DFT results

When PdSc₃Sn₂ in P4/mmm is calculated with r2SCAN meta-GGA, the elastic stiffness c33 is 127.5 GPa, the elastic stiffness c44 is 31.43 GPa, the Poisson's ratio from the Hill-averaged bulk and shear moduli is 0.354, the v_L (polycrystal) is 4.400 km s⁻¹, the v_t (polycrystal) is 2.089 km s⁻¹ and the Debye temperature Θ_D from the average sound velocity is 253.2 K.